First-principles data

* tetragonal Ga2PtSrSi in I4mm, under an applied pressure of 10 GPa: r2SCAN density of electronic states g(E) within roughly 0.2 eV on either side of the Fermi level 0.352 states/eV per atom
* trigonal MoNb2Se2Te4 in P3m1: LDA density of electronic states g(E) within roughly 0.2 eV on either side of the Fermi level 0.806 states/eV per atom
* monoclinic PdSi (palladium monosilicide) in C2/m, in the NiSi lattice: PBEsol density of electronic states g(E) within roughly 0.2 eV on either side of the Fermi level 0.238 states/eV per atom, GH 76.36 GPa, Young's modulus E in the Hill approximation 216.7 GPa, Voigt-Reuss-Hill Poisson ratio ν_VRH 0.419, polycrystalline longitudinal elastic wave velocity vl 7.614 km s⁻¹, speed of sound (shear waves, polycrystal) 2.842 km s⁻¹
* tetragonal NiFe7 in I4/mmm: PBEsol+SOC density of electronic states g(E) within roughly 0.2 eV on either side of the Fermi level 1.155 states/eV per atom, max. atomic spin moment ms 2.440 Bohr magnetons, magnitude of the largest atomic orbital magnetic moment 0.056 Bohr magnetons
* orthorhombic Rh5Hf in Cmmm, (001) in-plane biaxial strain of -1%: PBEsol density of electronic states g(E) within roughly 0.2 eV on either side of the Fermi level 1.130 states/eV per atom, E(ε) − E(0) 3.534 meV per atom, average in-plane normal stress (+ tensile, − compressive) -4.046 GPa
* tetragonal Pd3Ni4 in I4/mmm, in the Ni4Ag3 lattice: LDA density of electronic states g(E) within roughly 0.2 eV on either side of the Fermi level 1.729 states/eV per atom, degree of spin polarisation around EF -70.40 %, max. atomic spin moment ms 0.720 Bohr magnetons
* monoclinic RhTa2Te6 in C2/m: HSE06 density of electronic states g(E) within roughly 0.2 eV on either side of the Fermi level 0.417 states/eV per atom
* tetragonal Al4Cu5Ta in P4/mmm: LDA density of electronic states g(E) within roughly 0.2 eV on either side of the Fermi level 0.236 states/eV per atom
* tetragonal BiTi2Hf2Sb in I4mm: LDA density of electronic states g(E) within roughly 0.2 eV on either side of the Fermi level 0.630 states/eV per atom
* CuAsSe4 in C2/m: BEEF-vdW density of electronic states g(E) within roughly 0.2 eV on either side of the Fermi level 0.512 states/eV per atom
* hexagonal AgUSi in P6_3/mmc: r2SCAN density of electronic states g(E) within roughly 0.2 eV on either side of the Fermi level 0.788 states/eV per atom, degree of spin polarisation around EF 46.01 %, max. atomic spin moment ms 2.848 Bohr magnetons
* Ag5In2Sn in I4/mmm: r2SCAN density of electronic states g(E) within roughly 0.2 eV on either side of the Fermi level 0.312 states/eV per atom
* La3Cd2Sn4 in C2/m: r²SCAN+rVV10 density of electronic states g(E) within roughly 0.2 eV on either side of the Fermi level 0.436 states/eV per atom
* Co2Cu3 in R-3m: HSEsol density of electronic states g(E) within roughly 0.2 eV on either side of the Fermi level 0.307 states/eV per atom, degree of spin polarisation around EF -31.35 %, max. atomic spin moment ms 2.157 Bohr magnetons
* tetragonal CoCaSb2 in P4/nmm, under an applied pressure of 2 GPa: r2SCAN density of electronic states g(E) within roughly 0.2 eV on either side of the Fermi level 0.520 states/eV per atom, degree of spin polarisation around EF -1.12 %, max. atomic spin moment ms 0.933 Bohr magnetons
* monoclinic Ta2SnSe4 in C2/m: HSE06 density of electronic states g(E) within roughly 0.2 eV on either side of the Fermi level 0.249 states/eV per atom